According to r2SCAN+rVV10//rev-vdW-DF2, the ALD surface step HCOOH* + F* → HCOO* + HF* on Rh(111) with 9.9 nm⁻² of preadsorbed F (1.01 nm² cell) (remark: not checked against measurements; an adsorbed state may be short-lived; the slab's lower magnetic state isn't used) has a ΔE_rxn (species adsorbed separately) of -0.74 eV.
According to optB88-vdW//rev-vdW-DF2, the reaction cyclo[CH(SiI)CHCHCHCH]* → (Cp)* + SiI* on Si/Ti-terminated C54-TiSi2(131) (axes a < b < c) (remark: not checked against measurements) has a ΔE_rxn (species adsorbed separately) of -1.41 eV.
At the r2SCAN+rVV10//rev-vdW-DF2 level, the elementary step Al(C₂H₅)₃Cl(ads) + ZrCl₃(ads) → Al(C₂H₅)₂Cl(ads) + Zr(C₂H₅)Cl₃(ads) on Al-terminated D0_23 ZrAl₃(110) (remark: this method puts whole depositions too far uphill) shows a ΔE_rxn (species adsorbed separately) of -1.23 eV.
At the optB88-vdW//rev-vdW-DF2 level, the reaction H2O* → OH* + H* on Si-terminated IrSi(011) (axes b < a < c) precovered with 15.3 Si per nm² (1.57 nm² cell) (remark: not checked against measurements; the surface itself rearranges; the layer is metastable) shows a ΔE_rxn (species adsorbed separately) of -1.93 eV.
According to rev-vdW-DF2, Al–F bond cleavage in Al(CH₃CH(CH₂)CH₃)F₂* yielding Al(CH₃CH(CH₂)CH₃)F* and F* on the Al/Ru termination of RuAl(110) (remark: this method puts whole depositions too far uphill) has a ΔE_rxn (species adsorbed separately) of 0.54 eV.
According to RPBE//rev-vdW-DF2, cyclo[C(CH₃)CH₂CH₂CHCH]* → MeCpH* + H* on Ir(100) (MeCpH: 1-methylcyclopentadiene) (remark: not checked against measurements) has a ΔE_rxn (species adsorbed separately) of -0.72 eV.
According to HSE06-D3(BJ)//r2SCAN+rVV10, the etch step (*Ge)GeF3 + HCl(g) → *GeH + GeClF3(g) (HCl breaking the last Ge-Ge back bond; once the site has reacted with 2 HF) on Ge(111) with a monolayer of H (one on each outermost Ge atom) (1.25 nm² cell) (remark: not checked against measurements; may include the relief of strain in an etched pit) has a net energy change from isolated reactants to isolated products of 0.04 eV, an energy of the adsorbed products relative to the separated reactants of -0.35 eV and a desorption energy E_des of the volatile product of 0.38 eV.
According to r2SCAN+rVV10, the reaction GeH4(g) + H* → GeH3* + H2(g) (exchange with a surface group; the molecule's H atom bonds to the surface group's H atom, and the rest of the molecule stays on the surface) at a surface N adatom on H-covered AlN(0001)-(2×2) surface with N adatoms (1.00 nm² cell) (remark: not checked against measurements; the product isn't quite the equation's) has a reaction energy ΔE, separated reactants → adsorbed products (before desorption) of 2.26 eV.
At the ωB97M-V//r2SCAN+rVV10 level, the reaction H(g) + Cl* → HCl(g) (abstraction by a radical) at a surface C atom on otherwise H-terminated diamond (110) surface (a neighbouring C bears H, 1.07 nm² cell) (remark: not checked against measurements) shows an E(separated products) − E(separated reactants) of -1.31 eV, a reaction energy ΔE, separated reactants → adsorbed products (before desorption) of -1.53 eV and a desorption energy E_des (gaseous product) of 0.22 eV.
According to r2SCAN+rVV10//rev-vdW-DF2, the ALD surface step BH₃* + Cl* → BH₂* + HCl* on Mo(321) with 7.2 nm⁻² of preadsorbed Cl (1.11 nm² cell) (remark: not checked against measurements; the layer rearranges into a higher form than its reference, and a lower one may exist) has a ΔE_rxn (species adsorbed separately) of 1.69 eV.
At the PBE0-D3(BJ) on r2SCAN+rVV10 geometries level, the reaction Hf-O + H2 → Hf-H + H-O of one molecule with one Hf-O bond in Hf₂Si₂O₅N₂ with an amorphous structure (at one 2.17 Å bond picked as typical, with the attacked Hf bonded to 6 O and 1 N, and the leaving O to 1 Si and 2 Hf at angles of 98° and 121° to the bond) (remark: the same calculation in r2SCAN+rVV10 missed its lab check on reaction energies; a learned potential made the glass; other bonds change too; the search is unsure in glasses with a metal; the attacked bond doesn't fully break) shows a ΔE_rxn (vs. free molecule + empty glass, negative = favourable) of 1.57 eV.
At the HSE06-D3(BJ)//r2SCAN+rVV10 level, the ligand transfer F* + Si(CH3)4 → CH3* + SiF(CH3)3, which hands CH3 to a top Ga atom (originally bonded to 3 N and 3 F) on F-covered GaN(0001) having three F atoms for each four uppermost Ga (1.40 nm² cell) (remark: not checked against measurements; other bonds change too; the polar slab has an unscreened field) shows a ΔE_rxn from the most strongly bound state found to the separated products of 1.57 eV.
At the optB88-vdW//rev-vdW-DF2 level, the step Co(CH₃NC(CH₃)NCH₂)L* → CoL* + CH₃NC(CH₃)NCH₂* (L = N,N'-dimethylacetamidinate) on Co/Si-terminated CoSi₂(110) (Me-amd: N,N'-dimethylacetamidinate) (remark: this method puts whole depositions too far uphill) shows a ΔE_rxn (species adsorbed separately) of -2.26 eV.
According to HSE06-D3(BJ)//r2SCAN+rVV10, the reaction O-Si(OEt)3* + OH → O-Si(OEt)2(OCHMe)* + H2O (hydrogen abstraction by a radical; following O-H* + Si(OEt)4 → O-Si(OEt)3* + EtOH; the grafted Si is bonded to one O of the surface) on α-cristobalite SiO2(101) with 4.9 single silanols per nm² (1.63 nm² cell) (remark: not checked against measurements) has a net energy change from isolated reactants to isolated products of -0.90 eV, a ΔE (separated reactants → adsorbed products, before desorption) of -1.57 eV and a desorption energy of the gaseous byproduct of 0.67 eV.
At the r2SCAN on r2SCAN+rVV10 geometries level, the reaction B-O + H2 → B-H + H-O of one molecule with one B-O bond in borosilicate glass (Si₃₀B₈O₇₂ model, Si:B = 15:4) (at one 1.38 Å bond picked for a low product, with the attacked B bonded to 3 O, and the leaving O to 2 B at an angle of 130° to the bond) (remark: the same calculation in r2SCAN+rVV10 missed its lab check on reaction energies; the glass is a bond-switching model) shows a ΔE_rxn (vs. free molecule + empty glass, negative = favourable) of 0.44 eV.
At the rev-vdW-DF2 level, the surface reaction SiN(CH₃)₂* + H* → HN(CH₃)₂* + Si* at the Si-terminated HfSi(210) facet (axis convention b < c < a) (remark: not checked against measurements) shows a ΔE_rxn (species adsorbed separately) of -0.08 eV.
At the RPBE//r2SCAN+rVV10 level, the reaction O-H* + Ga2Cl6 → O-Ga2Cl5* + HCl (first ligand exchange) on hydroxylated α-Al2O3(0001), with 15.3 bridging OH per nm² (1.37 nm² cell) (remark: not checked against measurements) shows an E_rxn at the most stable site found (separated products vs. separated reactants) of 0.29 eV.
At the optB88-vdW//rev-vdW-DF2 level, the reaction H₂* → 2 H* on H-precovered (17.9 nm⁻²), Co/Si-terminated CoSi(100) (1.17 nm² cell) (remark: not checked against measurements) shows a ΔE_rxn (species adsorbed separately) of 0.14 eV.
At the optB88-vdW//rev-vdW-DF2 level, the bond-breaking step that turns adsorbed Hf(NH₃)Cl₂ into adsorbed Hf(NH₃)Cl plus chlorine adatom on Hf/N-terminated HfN(100) (remark: this method puts whole depositions too far uphill) shows a ΔE_rxn (species adsorbed separately) of 0.83 eV.
According to RPBE//r2SCAN+rVV10, the reaction OH* + AcOH → OAc* + H2O (surface group's replacement) on OH-covered bixbyite In₂O₃(111), bridging OH site density 3.4 per nm² (1.78 nm² cell) (remark: not checked against measurements) has an E_rxn at the most stable site found (separated products vs. separated reactants) of -0.43 eV.
According to rev-vdW-DF2//r2SCAN+rVV10, the reaction O-AlEt2* + H2O → O-AlEt(OH)* + C2H6 (co-reactant's ligand exchange; following O-H* + AlEt3 → O-AlEt2* + C2H6; the grafted Al is bonded to two O of the surface) on hydroxylated monoclinic ZrO₂ (1̄11) with a bridging OH density of 4.5 nm⁻² (1.33 nm² cell) (remark: not checked against measurements; other bonds change too) has a net energy change from isolated reactants to isolated products of -1.99 eV, a ΔE (separated reactants → adsorbed products, before desorption) of -2.25 eV and a desorption energy of the gaseous byproduct of 0.26 eV.
At the rev-vdW-DF2//r2SCAN+rVV10 level, the reaction Ge2H5* + H* → GeH2* + GeH4(g) (elimination from an adsorbed fragment; the group's GeH3 leaves with the other site's H, and its Ge atom bonds to that site) at two bonded surface atoms (Ge-Ge2H5 and Ge-H) on otherwise H-terminated Si(110) (1.25 nm² cell) (remark: not checked against measurements) shows a reaction energy to the separated products of 1.66 eV, a ΔE_rxn to the adsorbed products, prior to product desorption of 1.49 eV and a desorption energy of the gaseous byproduct of 0.17 eV.
At the rev-vdW-DF2//r2SCAN+rVV10 level, the etch step (*Si)2(*SiF)SiF + F(g) → (*Si)(*SiF)SiF2 + *Si• (F• breaking the Si-Si back bond; biaxially strained by -2%) on F-terminated Si(100)-(2×1), one F per dimer atom (1.14 nm² cell) (remark: not checked against measurements; its electronic state is in doubt) shows a reaction energy relative to the separated reactants of -3.98 eV and a best-site reaction energy, ΔE_r, with the separated reactants as the zero of energy of -3.92 eV.
At the RPBE//rev-vdW-DF2 level, the reaction Ti(CH2)* → Ti* + CH2* on Si/Ti-terminated Ti5Si3(0001) (remark: this method puts whole depositions too far uphill; the program warned about an electronic state) shows a ΔE_rxn (species adsorbed separately) of -0.20 eV.